Computed values

Q: What does r2SCAN with HSE06 band edges give for interstitial H in Cu2MgSiSe3S (space group Cm) (in the growth that favours it most)?
A: The defect formation energy of the +1 charge state for E$_F$ at the valence band edge is 0.99 eV and the defect formation energy of the -1 charge state for E$_F$ at the valence band edge is 2.85 eV.

Task: estimate the r²SCAN result for a disordered solid solution of Cu$_{0.062}$Zn$_{0.938}$O (space group P6$_3$mc, hexagonal).
Answer: formation energy -1.6 eV per atom